When double perovskite Sr$_2$YOsO$_6$ is calculated with r2SCAN meta-GGA, the magnetic moment per atom is 0.00 μB/atom.
We ran r2SCAN meta-GGA on YNi27Si26 in Pm-3m and found that its magnetic moment per atom is 0.00 μB/atom.
When hexagonal Sr$_2$Mg$_3$Al in No. 194 is calculated with r2SCAN+rVV10, the magnetic moment per atom is 0.00 μB/atom.
When Nd3SbTe2 in Immm is calculated with r2SCAN+rVV10 (remark: 4f moments left out), the magnetic moment per atom is 0.00 μB/atom.
We ran r2SCANh on Mg2Ge2As3P in C2 and found that its magnetic moment per atom is 0.00 μB/atom.
We ran r2SCAN meta-GGA on hexagonal ordered Ta$_{0.5}$Nb$_{0.5}$C in No. 194 and found that its magnetic moment per atom is 0.00 μB/atom.
When La3FeBr3 in P21/m is calculated with r2SCAN+rVV10, the magnetic moment per atom is 0.00 μB/atom.
We ran r2SCAN meta-GGA on monoclinic Nb$_3$C$_2$ in No. 12 and found that its magnetic moment per atom is 0.00 μB/atom.
We ran r2SCAN+rVV10 on monoclinic Ti$_6$ON$_5$ in No. 12 and found that its magnetic moment per atom is 0.00 μB/atom.
When orthorhombic HfSnO$_3$ in No. 55 is calculated with r2SCAN meta-GGA, the magnetic moment per atom is 0.00 μB/atom.
When tetragonal Cd$_3$P$_2$ is calculated with r2SCAN+rVV10, the magnetic moment per atom is 0.00 μB/atom.
We ran r2SCAN+U+rVV10 on monoclinic Sr$_2$MnCl$_6$ in No. 14 and found that its magnetic moment per atom is 0.00 μB/atom.
We ran DFT (PBEsol) on tetragonal LiEr$_3$Ir$_2$ in No. 123 (remark: 4f moments left out) and found that its magnetic moment per atom is 0.00 μB/atom.
When CrNbSe4S in P21/m is calculated with r2SCAN+rVV10 (remark: the magnetic order is undecided), the magnetic moment per atom is 0.41 μB/atom.
We ran r2SCAN meta-GGA on tetragonal Mn$_3$Al$_5$ in No. 139 and found that its magnetic moment per atom is 0.35 μB/atom.
We ran r2SCAN+U on LiZnVO₄ in R3 and found that its magnetic moment per atom is 0.00 μB/atom.
When Na6PdSn2 in R-3m is calculated with r2SCAN meta-GGA, the magnetic moment per atom is 0.00 μB/atom.
We ran r2SCAN+U on triclinic Mn$_{17}$Fe$_{13}$O$_{40}$ in No. 2 and found that its magnetic moment per atom is 0.19 μB/atom.
We ran r2SCAN+rVV10 on YFeH4 in Cmcm and found that its magnetic moment per atom is 0.17 μB/atom.
We ran r2SCAN meta-GGA on tetragonal Cs$_3$MgF$_5$ in No. 140 and found that its magnetic moment per atom is 0.00 μB/atom.
We ran r2SCAN meta-GGA on DyPt₂Si₂ in No. 129 (remark: 4f moments left out) and found that its magnetic moment per atom is 0.00 μB/atom.
When CeTc4P2 in P42/mnm is calculated with r2SCAN meta-GGA (remark: the magnetic order is undecided), the magnetic moment per atom is 0.00 μB/atom.
We ran r2SCAN meta-GGA on orthorhombic Hf$_3$SnC in No. 63 and found that its magnetic moment per atom is 0.00 μB/atom.
When Nb18Ga11Sn in C2 is calculated with r2SCAN meta-GGA, the magnetic moment per atom is 0.00 μB/atom.